Computed values

Calculations on YTi2Ge2 (space group No. 139) with PET-OMat-S (machine-learned potential) yield a VRH shear modulus G of 48.14 GPa, an aggregate Young's modulus Y (VRH) of 123.6 GPa, a c11 of 131.3 GPa, a c12 of 66.16 GPa, a c13 of 72.13 GPa and a c33 of 190.2 GPa.
With EAM (force field), we obtain for PdAuAg (space group No. 107) a VRH shear modulus G of 37.29 GPa, an aggregate Young's modulus Y (VRH) of 103.2 GPa, a c11 of 216.4 GPa, a c12 of 100.9 GPa, a c13 of 131.8 GPa and a c33 of 169.4 GPa.
Calculations on ordered SiSe0.5S1.5 (space group No. 164) with PET-OMat-S+D3(BJ) (machine-learned potential) yield a VRH shear modulus G of 22.04 GPa, an aggregate Young's modulus Y (VRH) of 56.33 GPa, a c11 of 183.4 GPa, a c12 of 45.30 GPa, a c13 of 17.11 GPa and a c33 of 23.88 GPa.
Calculations on Mo6IrAl (space group P4/mmm) with PET-MAD-S 1.6 (machine-learned potential) yield a VRH shear modulus G of 69.58 GPa, an aggregate Young's modulus Y (VRH) of 187.3 GPa, a c11 of 286.7 GPa, a c12 of 115.1 GPa, a c13 of 194.6 GPa and a c33 of 268.6 GPa.
Calculations on KNaBa2Br6 (space group No. 146) with MACE-MPA-0+D3(BJ) (machine-learned potential) yield a VRH shear modulus G of 3.92 GPa, an aggregate Young's modulus Y (VRH) of 10.76 GPa, a c11 of 22.95 GPa, a c12 of 14.22 GPa, a c13 of 10.49 GPa and a c33 of 14.55 GPa.
With PET-OMAD-S (machine-learned potential), we obtain for K2SnNbO6 (space group No. 225) a VRH shear modulus G of 78.02 GPa, an aggregate Young's modulus Y (VRH) of 199.4 GPa, a c11 of 307.6 GPa, a c12 of 70.79 GPa, a c44 of 58.65 GPa and a Poisson's ratio (Hill) of 0.278.
With PET-OMAD-S (machine-learned potential), we obtain for CaCu2Al (space group R-3m) a VRH shear modulus G of 30.03 GPa, an aggregate Young's modulus Y (VRH) of 76.18 GPa, a c11 of 150.2 GPa, a c12 of 48.79 GPa, a c13 of 16.57 GPa and a c33 of 72.67 GPa.
Calculations on ZrGeO4 (space group No. 141) with PET-MAD-S 1.6 (machine-learned potential) yield a VRH shear modulus G of 88.74 GPa, an aggregate Young's modulus Y (VRH) of 232.9 GPa, a c11 of 360.9 GPa, a c12 of 79.50 GPa, a c13 of 141.0 GPa and a c33 of 442.2 GPa.